{"formula": "amorphous In-Zn-O with In:Zn = 1:5", "case": "Zn atom (bonded to 4 O at 1.93 to 2.00 Å), sample 5, generated by quenching, no defect introduced", "xc": "r2SCAN", "remark": "such values missed their lab check; a learned potential made the glass", "⁶⁷Zn quadrupole coupling C_Q (eQV_zz/h) [MHz]": -16.3, "asymmetry ηQ of the quadrupole coupling tensor": 0.65}
{"formula": "amorphous Ga-Zn-O with Ga:Zn = 1:2", "case": "Zn atom (bonded to 4 O; 3.38 Å from the defect) (the higher in coupling of 2 such) at an O vacancy holding one H (charge +1; as H on metal; the missing O was bonded to 1 Ga and 2 Zn; nearest metals Ga at 1.8 Å, Zn at 1.9 Å, Zn at 2.4 Å, Zn at 3.3 Å and Zn at 3.4 Å)", "xc": "LAK on r2SCAN geometries", "remark": "such values missed their lab check; a learned potential made the glass", "⁶⁷Zn quadrupole coupling C_Q (eQV_zz/h) [MHz]": 33.2}
{"formula": "amorphous In-Zn-O with In:Zn = 1:2", "case": "Zn atom (bonded to 4 O at 1.94 to 2.15 Å), sample 4, generated by quenching, no defect introduced", "xc": "r2SCAN", "remark": "such values missed their lab check; a learned potential made the glass", "⁶⁷Zn quadrupole coupling C_Q (eQV_zz/h) [MHz]": -26.2, "asymmetry ηQ of the quadrupole coupling tensor": 0.24}
{"formula": "amorphous Ga-Zn oxide (Ga:Zn = 1:5)", "case": "Zn atom (bonded to 4 O; 3.14 Å from the defect) at interstitial H (charge -1; as a hydroxyl; nearest metals Zn at 2.4 Å, Zn at 2.5 Å, Zn at 2.6 Å, Zn at 2.6 Å and Zn at 2.8 Å)", "xc": "HSE06 on r2SCAN geometries", "remark": "such values missed their lab check; a learned potential made the glass; it may ionize in a larger cell; metals trap two of the electrons, and in HSE06 such forms are almost never as stable as charge +1; includes a lasting rearrangement of the glass; the sign means little, as η is near 1", "⁶⁷Zn quadrupole coupling C_Q (eQV_zz/h) [MHz]": -15.9}
{"formula": "amorphous Ga-Zn-O with Ga:Zn = 1:1", "case": "Zn atom (bonded to 4 O; to 5 O without the defect; 2.61 Å from the defect) at an O vacancy (charge +2; the missing O was bonded to 2 Ga and 2 Zn; nearest metals Ga at 1.8 Å, Ga at 2.0 Å, Zn at 2.1 Å, Zn at 2.6 Å and Zn at 3.4 Å)", "xc": "r2SCAN", "remark": "such values missed their lab check; a learned potential made the glass", "⁶⁷Zn quadrupole coupling C_Q (eQV_zz/h) [MHz]": 22.2, "asymmetry ηQ of the quadrupole coupling tensor": 0.44}
{"formula": "In-Ga-Zn oxide (amorphous, 1:3:6 metal atomic ratio)", "case": "Zn atom (with a share of the trapped electrons; neighbours O at 2.02, 2.02 and 2.08 Å; nearest metal Ga at 2.46 Å; 1.74 Å from the defect) at an O vacancy (charge 0; the missing O was bonded to 1 Ga and 3 Zn; nearest metals Ga at 1.4 Å, Zn at 1.7 Å, Zn at 1.8 Å, Zn at 2.5 Å and Zn at 3.5 Å)", "xc": "LAK on r2SCAN geometries", "remark": "such values missed their lab check; a learned potential made the glass", "⁶⁷Zn quadrupole coupling C_Q (eQV_zz/h) [MHz]": 24.3, "asymmetry ηQ of the quadrupole coupling tensor": 0.45}